clean Cu(111), HfCl4 adsorbed on a full inhibitor layer of 1,3-diisopropylimidazol-2-ylidene (bound by IiPr → IiPr*; 1.3 per nm²), less one molecule per cell,, 1.48 nm² cell, gas at 10 Pa by transition-state theory on r2SCAN+rVV10 (remark: not checked against measurements; with estimated vibrations) → log10 θeq of the intact molecule at 250 °C, neglecting reactions 0.0
aminated monoclinic HfO2(001), with 3.8 bridging NH2 and 3.8 bridging OH per nm², reaction N-H* + MoO2Cl2 → N-MoO2Cl* + HCl at a full inhibitor layer of aniline (bound by aniline + NH2* → C6H6N* + NH3; 3.8 per nm²), less one molecule per cell,, 1.06 nm² cell, gas at 10 Pa by transition-state theory on optB88-vdW//r2SCAN+rVV10 (remark: not checked against measurements; an unconfirmed saddle; the slab has a lower form; with estimated vibrations) → log10 of the net turnover frequency in s⁻¹ at 250 °C, neglecting competing reactions 3.1, log10 of the net turnover frequency in s⁻¹ at 400 °C, neglecting competing reactions 2.1, log10 of the net turnover frequency in s⁻¹ at 550 °C, neglecting competing reactions 1.5
clean W(110), reaction HfCp(NMe2)3 → Hf(C5H5)(NMe2)2* + NMe2* (HfCp(NMe2)3 = (cyclopentadienyl)tris(dimethylamido)hafnium) at a full inhibitor layer of butyltrihydroxysilane (bound by Si(nBu)(OH)3 → SiC4H11O3* + ½ H2; 5.4 per nm²), 1.48 nm² cell by r2SCAN+rVV10 (remark: not checked against measurements; a surface atom is drawn up, over an unknown barrier; from a constrained structure, not a true saddle) → transition-state level, with the zero of energy at the separated reactants 10.76 eV, Ea from the adsorbed state 11.31 eV, shift of the transition-state energy by the inhibitor, inhibited less uninhibited surface, each at its best site 13.73 eV
TiN(111), with a full layer of O in the places of the next N, and H on one O in three, carrying the product of O-H* + Mo(NMe2)4 → O-Mo(NMe2)3* + HNMe2, H2 adsorbed, 0.93 nm² cell, gas at 10 Pa by transition-state theory on r2SCAN+rVV10 (remark: not checked against measurements; the precursor's own reaction is doubtful) → log10 θeq of the intact molecule at 250 °C, neglecting reactions -7.7
bare Ru(0001), bis(cyclopentadienyl)nickel adsorbed on a full inhibitor layer of (dimethylamino)trimethylsilane (bound by SiMe3(NMe2) → SiC5H14N* + ½ H2; 1.9 per nm²), less one molecule per cell,, 1.57 nm² cell by optB88-vdW//r2SCAN+rVV10 (remark: not checked against measurements) → molecular adsorption energy, E(surface + molecule) − E(surface) − E(molecule) -3.26 eV
a-Al₂O₃ with an OH site density of 7.2 sites/nm², reaction O-[C3H9Si]* + WF6 → O-WF5* + [C3H9Si]F at a full inhibitor layer of (dimethylamino)trimethylsilane (bound by SiMe3(NMe2) + H* → SiC3H9* + C2H7N; 2.7 per nm²), less one molecule per cell,, 1.11 nm² cell by rev-vdW-DF2//r2SCAN+rVV10 (remark: not checked against measurements; one patch of a glass that a learned potential made; the slab has a lower form) → reaction energy between isolated reactants and isolated products -0.96 eV
a-SiO₂ with an OH site density of 4.1 sites/nm², reaction O-H* + SiH2I2 → O-SiHI2* + H2 at a full inhibitor layer of (dimethylamino)trimethylsilane (bound by SiMe3(NMe2) + H* → SiC3H9* + C2H7N; 2.8 per nm²), less one molecule per cell,, 1.45 nm² cell by ωB97M-V//r2SCAN+rVV10 (remark: not checked against measurements; one patch of a glass that a learned potential made; the slab has a lower form) → reaction energy from the separated reactants to the adsorbed products -0.89 eV, reaction energy between isolated reactants and isolated products -0.78 eV
clean Mo(110), reaction C2H5O* → C2H5* + O* at a full inhibitor layer of ethanol (bound by EtOH → C2H5O* + ½ H2; 5.9 per nm²), 1.54 nm² cell by transition-state theory on r2SCAN+rVV10 (remark: this method missed its lab check on layers' densities and losses; the products may lie far above their lowest places; the reference surface relaxed to a lower form; the top and products are at different molecules of the layer; with estimated vibrations) → log10 of the rate constant of the reverse reaction in s⁻¹ at 250 °C -3.3